Calculated properties

GW (G0W0 from r2SCAN) run on C12H10Br2ZnN2O4 (P-1), on the lattice of C12H10Cl2ZnN2O4 finished: theoretical smallest valence-to-conduction band gap at the same k-point = 4.813 eV
PET-OMat-S (machine-learned potential) run on Pt2PSb2Cl (P2_1) finished: ΔHf = -0.4 eV/atom
PET-OMat-S (machine-learned potential) run on SrCu2Se2 (C2/c) finished: arithmetic mean of the Voigt and Reuss shear moduli = 15.00 GPa, VRH Young's modulus = 40.59 GPa, νH = 0.353, longitudinal sound velocity vl (polycrystalline) = 3.538 km s⁻¹, polycrystalline shear wave velocity = 1.685 km s⁻¹, θD^el = 197.2 K
DFT-PBEsol run on CoZnRbH6 (P312) finished: reciprocal of the direction-averaged inverse hole effective mass = 2.409 m_0, arithmetic mean of the Voigt and Reuss shear moduli = 17.56 GPa, VRH Young's modulus = 46.01 GPa, stiffness matrix element C11 = 89.49 GPa, stiffness matrix element C12 = 36.31 GPa
hybrid DFT (HSE06) run on Ba2Pd3Bi3 (Immm) finished: theoretical energy band gap = 0.0 eV
hybrid DFT (HSE06) run on SbI3 (antimony triiodide) (C2/m), on the lattice of RuI3 finished: theoretical energy band gap = 1.8 eV; vs experimental value: unstrained SbI3 (R-3): band gap 2.3 eV
r2SCAN+rVV10 run on BaLuCuFeO5 (P4mm) (remark: not the ground state) finished: net magnetic moment μ = 0.5 μ_B/atom
DFT-PBEsol run on wolframite indium niobate, +2% biaxial strain in the (001) plane, other dimensions held finished: reciprocal of the direction-averaged inverse hole effective mass = 2.017 m_0, avg. in-plane stress (+ = tension) = 7.136 GPa
PET-OMat-S (machine-learned potential) run on Pd2PtNiSi4 (Amm2) (remark: without LO-TO splitting) finished: maximum zone-center phonon frequency (no LO-TO splitting) = 382 cm^-1
DFT (r2SCAN) run on Fe6GaAl5 (Cmmm), no spin finished: electronic DOS in a window of about ±0.4 eV centered on the Fermi energy = 1.342 states/eV per atom
BEEF-vdW run on VIn2F6 (C2/m), spins alternating (010) planes (remark: doubtful: it includes the strain energy of another functional's geometry) finished: relative energy vs. FM start = -5.56 meV per V atom
hybrid DFT (HSE06) run on Bi2Ti3ScP2 (P-3m1), P3m1 order with 2% unlike pairs (remark: doubtful: it includes the strain energy of another functional's geometry) finished: relative energy taking the P3m1 atomic ordering with 24% unlike-species pairs as zero = -12.67 meV atom⁻¹